## double perovskite Ba2MoNiO6 (space group Fm-3m)
HSE06 results
remark: not the ground state
net magnetic moment: 0.2 μB/atom